DFT results

- ordered Hf0.5Zr0.5O2 (P21), point defect Pd_{Zr}, an ordered alloy: r2SCAN (remark: this charge state isn't settled) Bader charge on Pd for defect charge state q = +4 1.56 e, Bader charge on Pd for defect charge state q = -2 0.94 e
- palladium adatom on free-standing single-layer 1T-ZrSe2: HSE06 (remark: such sites, shapes and spins missed their lab check) net atomic charge of Pd from Bader analysis, charge state +1 0.17 e, M_tot (spin only, q = 0) 0.0 μB, shortest Pd–Se bond length, charge state 0 2.45 Å, Pd atom height h relative to the outer atomic plane of the sheet at charge 0 0.54 Å, net atomic charge of Pd from Bader analysis, charge state 0 -0.18 e